First-principles data

reconstructed bare β-Si3N4(0001), one impact of a neutral 15 eV Ar atom, incident along the normal, aimed at a point 0.1 Å from the middle of the widest gap between the top atoms, on a line that passes 0.24 Å from N 1.7 Å below the top and 1.54 Å from Si 1.9 Å below the top, slab at 0 K; r2SCAN molecular dynamics (remark: not checked against measurements; one trajectory, not a mean); kinetic energy of the reflected Ar 4.22 eV; share of its energy that the reflected Ar keeps 28.1 %; exit angle of the reflected Ar (from the normal) 20 degrees; scattering angle of the reflected Ar (from its incident direction) 160 degrees
clean (110) surface of molybdenum, one impact of a neutral 50 eV Ar atom, incident at 55° from the normal, on a line that passes 1.28 Å from Mo at the top and 1.59 Å from Mo at the top, slab at 0 K; r2SCAN molecular dynamics (remark: one trajectory, not a mean); kinetic energy of the reflected Ar 42.05 eV; share of its energy that the reflected Ar keeps 84.1 %; exit angle of the reflected Ar (from the normal) 68 degrees; scattering angle of the reflected Ar (from its incident direction) 57 degrees